single interstitial Rh atom in a-SrTiO3, for q = +3, averaged over cells with only the lowest-energy site of each counted / DFT (r2SCAN) (remark: a learned potential made the glass) / QTAIM charge of Rh 1.23 e / net spin magnetization 0.0 μ_B
a-InGaO (In:Ga = 2:1), O atom (bonded to 2 In and 1 Ga; 3.30 Å from the defect) at an O vacancy holding one H (charge +1; as H on metal; the missing O was bonded to 2 In and 1 Ga; nearest metals Ga at 1.9 Å, In at 2.1 Å, In at 2.2 Å, In at 3.4 Å and In at 3.6 Å) / DFT (r2SCAN) (remark: such values missed their lab check; a learned potential made the glass) / nuclear quadrupole coupling constant C_Q of ¹⁷O -4.79 MHz / asymmetry parameter η of the electric field gradient tensor 0.80
A-type La2O3, C_La center, overall spin moment 3 μB when the defect charge is +4, 2 μB when it is +3, metastable arrangement when it is +3 / hybrid DFT (HSE06) (remark: it has rearranged away from the named sites; the same atoms are lower as another defect; the spin is unsure) / mass-weighted structural difference ΔQ = (Σ mi ΔR_i²)^½ between charge states +4 and +3 3.75 amu^½ Å / largest single-atom relaxation between charge states +4 and +3 0.20 angstrom
SrF2(111), reaction Sr* + 2 F* + Ga(NMe2)3(g) → Sr vacancy + SrF(NMe2)(g) + GaF(NMe2)2(g) at a top Sr atom (originally bonded to 7 F), 1.29 nm² cell / rev-vdW-DF2//r²SCAN+rVV10 (remark: r2SCAN+rVV10 missed its lab check on which materials etch) / energy change of the overall reaction per etched atom 7.17 eV